{"compound": "V-Mo-Ir compound V₂MoIr", "space_group": "Fm3̄m, #225", "method": "DFT (PBEsol)", "remark": "without LO-TO splitting", "ω_max(Γ) [1/cm]": 227}
{"compound": "silver zinc indium selenide (AgZn₂InSe₄)", "space_group": "I4̄2m, #121", "system": "biaxially strained by -1.5% in the (001) plane", "method": "WC", "theoretical bandgap energy [eV]": 0.32}
{"compound": "titanium gallium germanide (Ti₂GaGe₃)", "space_group": "Amm2, #38", "method": "HSE06 hybrid DFT", "Voigt–Reuss–Hill shear modulus [GPa]": 90.50, "E_VRH [GPa]": 218.5, "Poisson's ratio (Voigt–Reuss–Hill average)": 0.207, "longitudinal sound velocity vl (polycrystalline) [km/s]": 6.026, "vt (polycrystal) [km/s]": 3.662, "Debye temperature from elastic constants [K]": 480.9}
{"compound": "Sr-Ca-Au-Bi compound SrCaAuBi", "space_group": "F4̄3m, #216", "method": "HSE06 hybrid DFT", "volume per atom [Å³/atom]": 29.7}